DFT results

BEEF-vdW predicts that full-Heusler YPd₂Bi (compare: mixture) has a formation energy in BEEF-vdW of -0.745 eV per atom, a spread of the formation energy over BEEF-vdW's ensemble of 0.086 eV per atom, a spread of the energy above the mixture of its competing phases of 55 meV per atom and a share of the ensemble in which it lies below the mixture of its competing phases of 24 %.
BEEF-vdW predicts that LaIr₂B₂C (No. 139) (compare: mixture) has a formation energy in BEEF-vdW of -0.564 eV per atom, a spread of the formation energy over BEEF-vdW's ensemble of 0.079 eV per atom, a spread of the energy above the mixture of its competing phases of 25 meV per atom and a share of the ensemble in which it lies below the mixture of its competing phases of 3 %.